First-principles data

Nb4GeC2Sb (P-6m2), (11-20) surface, 6.5 Å film by GGA-PBEsol => surface energy 2.29 J m⁻²
NbW3Mo6(010) surface (P2_1/m), 4.4 Å film by r²SCAN => electronic DOS in a window of about ±0.2 eV centered on the Fermi energy 1.009 states/eV per atom